First-principles data

SCAN run on CN4Ta3V2 (space group P-6m2) finished: volume = 10.0 Å³ per atom
MACE-MPA-0 (machine-learned potential) run on PtSO4 (platinum(II) sulfate) (space group I-4) finished: elastic constant C44 = 12.56 GPa, Poisson's ratio (Hill average) = 0.243, longitudinal speed of sound in a polycrystal = 3.852 km/s, transverse speed of sound in a polycrystal = 2.245 km/s, elastic Debye temperature = 311.2 K
r2SCAN run on AgScSe2 (space group P3m1) finished: volume = 23.9 Å³ per atom
LDA run on CdHgTe3Zn (space group Imm2) finished: volume = 31.5 Å³ per atom
PBEsol run on AlB2-type scandium diboride finished: density of states within about 0.2 eV of the Fermi level = 0.307 states/eV per atom, mean Fermi velocity = 6.069 10⁵ m/s
PET-OMAD-S (machine-learned potential) run on KBaSeCl (space group P4/mmm) finished: bulk modulus = 30 GPa
rVV10 run on MnRuTe4 (space group P2/m) finished: energy of formation = -0.12 eV per atom
r2SCAN+rVV10 run on Ga2PoS4 (space group I4/m), under biaxial strain of +3.6% in the (001) plane finished: calculated smallest direct gap = 2.246 eV
PBEsol run on CNbV (space group Cmmm) finished: density of states within about 0.2 eV of the Fermi level = 0.629 states/eV per atom, Drude plasma energy (mean over directions) = 3.543 eV, resistivity times mean free path, ρλ (mean over directions) = 13.58 10⁻¹⁶ Ω m²
r2SCAN run on Ba6MgZnO8 (space group R32) finished: energy of formation = -2.59 eV per atom
BLYP run on Na3O8P2Sc (space group C2/m) (remark: doubtful: it includes the strain energy of another functional's geometry) finished: energy of formation = -2.60 eV per atom
GFN1-xTB (tight binding) run on MoS3SeW (space group P3m1), at p = 2 GPa (remark: doubtful: it relaxed to a cell whose proportions differ from the given one's by over 8%) finished: volume = 17.2 Å³ per atom
r2SCAN+D3(BJ) run on KAgF2 (space group P63/mmc), -3% biaxial strain in the (11-20) plane (remark: without LO-TO splitting) finished: top optical phonon = 366 cm⁻¹
PBEsol run on Pb5Rh4Sn3 (space group P-43m), -1.2% strain applied along the [110] axis finished: energy relative to the unstrained cell = 0.297 meV/atom, uniaxial stress, positive in tension = -0.447 GPa
AM05 run on CIn2NSc6 (space group Fm-3m) finished: density of states within about 0.4 eV of the Fermi level = 0.358 states/eV per atom
DD-RSH-CAM run on InPS2Se2 (space group C2) finished: calculated smallest direct gap = 3.588 eV